Crystal & Symmetry & Case & Functional & Remark & Result \\
\hline
Pt$_{4}$SSe$_{4}$Te$_{3}$ & No. 156 & - & LDA+SOC & doubtful: the average over energy may be far from the value at the Fermi level itself, and can even change the other way & electronic density of states near the Fermi level (within about 0.4 eV) 0.348 states/eV per atom \\
ordered In$_{0.8}$Al$_{0.2}$P & No. 44 & -0.8% biaxial strain in the (100) plane & PBE & - & distance from indium to the furthest atom in its first coordination sphere 2.574 angstrom; out-of-plane strain normal to (100) 0.532 % \\
VSSe & P63mc & - & PBE+D3(BJ) & - & density 5.109 g cm⁻³; mean nearest-neighbour distance 2.376 angstrom; lattice parameter a 3.208 angstrom; unit-cell edge length c 11.81 angstrom; mean distance between the vanadium site and the 6 closest atoms 2.401 angstrom \\
PbSi4Ge5 & I-4m2 & - & PBE & - & G$_{VRH}$ 40.60 GPa; Young's modulus (Voigt–Reuss–Hill average) 99.87 GPa; elastic stiffness coefficient c$_{11}$ 121.0 GPa; elastic stiffness coefficient c$_{12}$ 27.51 GPa; elastic stiffness coefficient c$_{13}$ 39.47 GPa; elastic stiffness coefficient c$_{33}$ 100.4 GPa \\
In$_{2}$AlPSb$_{2}$ & No. 119 & - & PBEsol & - & density 4.969 g cm⁻³; mean nearest-neighbour distance 2.628 angstrom; lattice parameter a 4.370 angstrom; unit-cell edge length c 18.59 angstrom; mean distance between the phosphorus site and the 4 closest atoms 2.594 angstrom \\
Zr$_{2}$GeSiO$_{8}$ & No. 82 & -3% biaxial strain in the (001) plane & rigid-ion Morse (force field) & - & strain energy E$_{s}$ 37.91 meV atom⁻¹; mean biaxial stress (tension positive) -20.61 GPa \\
HfMoTe$_{4}$ & - & two-dimensional (2D) nanosheet, +0.8% biaxial strain in its plane & PBE & - & computed electronic band gap 0.00 eV \\
Li$_{2}$PbSn & No. 123 & +3% uniaxial strain along [110], other dimensions held & PBE & doubtful: the k-mesh, or the interpolation on it, may be too coarse & electronic density of states near the Fermi level (within about 0.2 eV) 0.398 states/eV per atom; average band velocity magnitude at E$_{F}$ 9.878 10⁵ m/s \\
ordered Hg$_{0.25}$Zn$_{0.75}$Te & No. 156 & - & PBEsol & - & elastic stiffness coefficient c$_{13}$ 28.35 GPa; elastic stiffness coefficient c$_{33}$ 93.71 GPa; elastic stiffness coefficient c$_{44}$ 16.74 GPa; Poisson's ratio (Hill) 0.314; polycrystalline longitudinal elastic wave velocity v$_{l}$ 3.415 km s⁻¹; shear sound speed (polycrystalline) 1.778 km s⁻¹ \\
HfZr2TiO8 & Pm & - & PBEsol & - & d$_{min}$(Zr–first shell) 1.937 angstrom; distance from zirconium to the furthest atom in its first coordination sphere 2.129 angstrom \\
NaYBi$_{6}$ & No. 123 & -2% biaxial strain in the (001) plane & PBEsol & - & out-of-plane strain normal to (001) 2.726 % \\
TaVB$_{2}$ & No. 166 & - & PET-OMat-S (machine-learned potential) & - & formation energy from the elements -0.51 eV/atom \\